| Formula | Symmetry | Method | Remark | Result |
|---|---|---|---|---|
| C12H22CoN4O6 | P-1 | r²SCAN+rVV10 | - | magnetisation 0.093 T |
| BaMg2CrN4 | Pmn21 | HSE06 | - | theoretical least direct gap 2.64 eV; theoretical band gap with spin-orbit coupling 2.60 eV |
| ZnNiMnF6 | P-31c | r²SCAN+U shifted to the HSE06 gap | - | refractive index at long wavelengths 1.53; electronic permittivity 2.34; refractive index at 589 nm 1.54; birefringence at long wavelengths 0.019; birefringence at 589 nm 0.020; Abbe number 64 |
| ZrTa2Ir9 | P4/mmm | r2SCAN | - | resistivity times mean free path along worst axis 14.9 ×10⁻¹⁶ Ω m² |
| NaAg5Cl8 | I-4 | r²SCAN+rVV10 | - | resistivity times mean free path along worst axis 76.1 ×10⁻¹⁶ Ω m² |
| WRu3 | Pm-3m | r2SCAN | - | electrons per atom (filled shells, W 5d) 4.7; band centre from the Fermi level (filled shells, W 5d) -3.21 eV; electrons per atom (filled shells, Ru 4d) 7.2; band centre from the Fermi level (filled shells, Ru 4d) -2.92 eV |
| Cs3UF7 | Cm | r²SCAN+U shifted to the HSE06 gap | - | onset of direct absorption at 1 per μm 6.40 eV; theoretical onset above band gap 2.71 eV; onset of direct absorption at 10 per μm 7.33 eV; direct absorption at 589 nm 0.00 per μm; efficiency of an ideal solar cell 0.5 μm thick by direct absorption 0.0 % |
| ZrPt6Cd | P4/mmm | r2SCAN | - | resistivity times mean free path along worst axis 13.0 ×10⁻¹⁶ Ω m² |
| RbLiNd2Se4 | Cmcm | HSE06 | 4f levels left out | theoretical least direct gap 2.28 eV |
| Cs2NaTlBr6 | Fm-3m | r²SCAN+rVV10 shifted to the HSE06 gap | - | direct absorption at 589 nm 0.00 per μm; efficiency of an ideal solar cell 0.5 μm thick by direct absorption 13.7 % |
| CaReBr6 | R-3 | r²SCAN+rVV10 | - | hole mass (in the ab plane) 3.8 m_e; hole mass (along c) 2.9 m_e |
| BeSnAsP | I212121 | r2SCAN | - | field gradient Vzz (Be) 0.125 ×10²¹ V/m²; field gradient's asymmetry (Be) 0.16; quadrupole coupling size (Be) 0.160 MHz; highest NQR line (Be) 0.080 MHz; field gradient Vzz (Sn) -1.95 ×10²¹ V/m²; field gradient's asymmetry (Sn) 0.48 |